When Sc2MgHf2 (space group R-3m) is calculated with DFT (r2SCAN), the Vzz at the Sc nucleus is -0.82 ×10²¹ V/m², the (Vxx − Vyy)/Vzz at the Sc site is 0.00, the Sc quadrupolar coupling constant CQ (absolute value) is 4.35 MHz, the Sc NQR frequency ν_NQR (highest line) is 0.931 MHz, the Vzz at the Mg nucleus is -1.65 ×10²¹ V/m² and the (Vxx − Vyy)/Vzz at the Mg site is 0.00.
We ran DFT (r2SCAN) on La3Pd4Sn7 (space group C2/m) and found that its bulk modulus B is 83 GPa.
We ran DFT (r2SCAN) on monoclinic Ac2MnSbS6 (space group #14) and found that its atomic volume is 24.1 Å³/atom.
When tetragonal YFe2B2 (space group #139) is calculated with DFT (r2SCAN), the reflectivity for light of wavelength 450 nm is 46 %, the reflectivity for light of wavelength 550 nm is 47 %, the reflectivity for light of wavelength 633 nm is 46 % and the reflectivity for light of wavelength 650 nm is 48 %.
We ran DFT (r2SCAN) on rhombohedral Sr2Pd15Au2 (space group #166) and found that its free-carrier plasma frequency is 2.74 eV, its vF,rms is 2.12 ×10⁵ m/s, its resistivity–mean free path product (ρλ) is 16.5 ×10⁻¹⁶ Ω m², its min. plasma freq. is 2.38 eV, its maximum plasma energy ħω_p is 2.90 eV and its best-axis ρλ is 15.5 ×10⁻¹⁶ Ω m².
When orthorhombic CaReO4Cl·2H2O (space group #63) is calculated with DFT (r2SCAN), the c-axis hole effective mass is 9.4 m0, the effective hole mass parallel to b is 15 m0 and the hole effective mass along the a axis is 25 m0.
When C6H8N2O6 (space group P-1) is calculated with r2SCAN+rVV10, the valence-band separation Ev1 − Ev2 is 0.00 eV.
When monoclinic Mg2Nb2O7 (space group #12) is calculated with r2SCAN shifted to the HSE06 gap, the photon energy hν at the 1 per micron onset of direct absorption is 5.25 eV, the theoretical absorption edge offset above Eg is 0.27 eV, the photon energy hν at the 10 per micron onset of direct absorption is 5.55 eV, the direct optical absorption coefficient α at λ = 589 nm is 0.00 per μm and the ideal solar cell efficiency for a 0.5 μm thick absorber with direct absorption only is 0.0 %.
We ran hybrid DFT (HSE06) on Pb3Te2S (space group Immm) and found that its theoretical band gap is 0.87 eV.
When CaCoRuGe2 (space group I-4m2) is calculated with DFT (r2SCAN), the shear modulus is 55.9 GPa, the elastic modulus is 142 GPa, the Poisson's ratio σ is 0.27, the ρ_calc is 6.70 g/cm³, the bulk modulus is 103 GPa and the universal anisotropy index (5G_V/GR + KV/KR − 6) is 0.31.
We ran DFT (r2SCAN) on cubic Li2AgSn (space group #216) and found that its silver 4d density of states at the Fermi energy per eV per silver atom is 0.071, its tin 5s density of states at the Fermi energy per eV per tin atom is 0.030 and its tin 5p density of states at the Fermi energy per eV per tin atom is 0.75.
When orthorhombic TaNb3Ir4 (space group #51) is calculated with DFT (r2SCAN), the shortest Nb–Ir bond length is 2.77 Å and the shortest Ta–Ir bond length is 2.77 Å.
We ran DFT (r2SCAN) on tetragonal RuAg2Zn5 (space group #139) and found that its resistivity × MFP, worst axis is 19.3 ×10⁻¹⁶ Ω m².
We ran DFT (r2SCAN) on BaCoNiAs2 (space group I-4m2) and found that its average QTAIM atomic volume of Ba is 25.8 Å³, its average QTAIM atomic volume of Co is 13.1 Å³, its average QTAIM atomic volume of Ni is 13.5 Å³ and its average QTAIM atomic volume of As is 23.7 Å³.
We ran DFT (r2SCAN) on tetragonal Sc2MgAu2Zn2Al (space group #115) and found that its average QTAIM atomic volume of Sc is 11.0 Å³, its average QTAIM atomic volume of Mg is 5.9 Å³, its average QTAIM atomic volume of Au is 29.6 Å³, its average QTAIM atomic volume of Zn is 19.9 Å³ and its average QTAIM atomic volume of Al is 11.3 Å³.
When monoclinic K2UO2S2 (space group #12) is calculated with DFT (r2SCAN), the electron density-of-states effective mass is 27 m0, the effective density of states in the conduction band at 300 K is 3.5e+21 cm^-3, the energy separation between the two lowest conduction bands is 0.00 eV, the effective mass (holes) is 5.2 m0, the hole DOS effective mass is 12 m0 and the Nv at 300 K is 9.9e+20 cm^-3.